With HSE06 hybrid DFT, we obtain for hexagonal ZIS (0001) (P-3m1) (top layer S, then In, from the bulk band edges) an IP of 5.23 eV.
Calculations on the (013) surface of Mg6Sn2Ge (Immm) (ending in Mg over 2 Mg) with r2SCAN meta-GGA yield a calculated surface band gap of 0.32 eV.
With r2SCAN meta-GGA, we obtain for θ-CuGa2 (100) (P4/mmm) (top layer half a plane of Ga, then Cu) a surface energy γ of 0.96 J m-2.
With r2SCAN with HSE06 band edges, we obtain for Sr-site Tm in Ba5SrO6 (C2/m) (remark: 4f levels left out) a charge-state transition level (+/0) referenced to the VBM of 3.48 eV and a charge-state transition level (+/0) under the CBM of 0.00 eV.
Calculations on Ba3In4O9 (01-12) (R32) (top layer BaO, then O, from the bulk band edges) with r2SCAN meta-GGA yield a CBM depth below vacuum of 2.08 eV.
Calculations on interstitial F diffusion in tetragonal tin monoxide (P4/nmm) (q=-1) with r2SCAN meta-GGA yield a (0 0 1) in-plane migration barrier of 0.17 eV and an upper bound on the 3D migration barrier of 1.25 eV.
With r2SCAN meta-GGA, we obtain for LiSiB6 (001) (Cmce) (top layer LiB2, then B, from the bulk band edges) a CBM depth below vacuum of 3.55 eV.
Calculations on Ca3Ga2P4 (110) (C2/c) (top layer P, then Ga, from the bulk band edges) with r2SCAN meta-GGA yield an IP of 3.91 eV.